First-principles data

KHCl2 (I4/mcm) / r²SCAN / atomic volume: 23.6 Å³ per atom
cubic perovskite rubidium niobate / r2SCAN with spin-orbit coupling / r2SCAN Rashba coefficient α_R at the CBM: 0.00 eV Å / r2SCAN VBM valley splitting: 0.000 meV
GaCu2Te2I (I-4m2) / r2SCAN+rVV10 / net magnetization: 0.00 μ_B/atom
ZnAuNa (Pnma) / r2SCAN+rVV10 / solar absorptance of a flat surface: 29 % / localized surface plasmon resonance quality factor −ε_1/ε_2 at 633 nm: 0.69 / reflectance R at λ = 633 nm: 66 % / luminous transmittance in daylight (10 nm film): 29 % / ΔR between polarizations at 633 nm: 14 points
OsMgCaH6 (F-43m) / r²SCAN / static dielectric constant: 15.8
HfCrB4 (Cmmm) / GGA-PBE / enthalpy of formation: -0.68 eV per atom
InRhLi2 (F-43m) / linear response in PBEsol / electron-phonon coupling constant: 0.26
RhAsSe (P213) / HSE / calculated smallest direct gap: 1.96 eV
Na2As2SeS3 (P1) / HSE / calculated electronic band gap: 1.88 eV
rubidium germanium trichloride (R3m) / at 0 K, PBEsol / largest component of the clamped Pockels tensor: 73.81 pm/V / maximum clamped electro-optic figure of merit n³r: 921.1 pm/V / maximum clamped n³r/ε (ε along the applied field): 24.94 pm/V
potassium isocyanate (Amm2) / GGA-PBEsol / mass per unit volume: 1.74 g/cc
NaGeH2O (R-3m) / r2SCAN+rVV10 / net magnetization: 0.00 μ_B/atom
GaLi2BO4 (I-4) / a calculation of effective masses (r2SCAN on HSE06's structure, without spin-orbit coupling) / average hole effective mass: 3.36 m0 / DOS effective mass of electrons m_de: 0.55 m0 / electron effective mass in the lightest direction: 0.50 m0 / electron effective mass in the heaviest direction: 0.60 m0 / vertical energy gap from the conduction band edge to the next band up: 1.90 eV / m*_DOS,h: 8.86 m0
α-bismuth(I) bromide / r2SCAN+rVV10 / DOS effective mass of electrons m_de: 0.32 m0 / electron effective mass in the lightest direction: 0.13 m0 / electron effective mass in the heaviest direction: 1.27 m0 / vertical energy gap from the conduction band edge to the next band up: 0.06 eV / m*_DOS,h: 0.68 m0 / m_h* along the lightest direction: 0.32 m0
Ga7Rb (R-3m) / r²SCAN / mass per unit volume: 5.30 g/cc / energy relative to competing phases: -37 meV/atom / E_coh per atom: 2.73 eV per atom / electronic density of states at the Fermi level N(E_F): 0.20 per eV per atom
RbSrBi (P4/nmm) / r2SCAN+rVV10 / mass per unit volume: 4.51 g/cc / energy relative to competing phases: 25 meV/atom / E_coh per atom: 2.63 eV per atom